Compound & Space group & System & Theory & Cell volume per atom [Å^3/atom] \\
\hline
In₁₁Ta₅ & P4mm & - & DFT-PBEsol & 20.1 \\
MoN₂Ru₃ & P3m1 & - & r2SCAN+rVV10 & 11.2 \\
As₂GaIn₃P₂ & Amm2 & - & DFT-r2SCAN & 25.6 \\
Mo₈NbTa & P4/m & -1% biaxial strain in the (100) plane & DFT-PBEsol & 15.6 \\
Al₈As₄NSb₃ & R3m & - & PET-OMat-S (machine-learned potential) & 24.2 \\
Mg₄O₈SiSn & P3m1 & +1% uniaxial strain along [1-100] & DFT-r2SCAN & 11.2 \\
CoGdGe₃ & I4mm & - & PET-OMat-S (machine-learned potential) & 18.1 \\
CrLa₂MgO₆ & R-3 & - & DFT-r2SCAN & 11.7 \\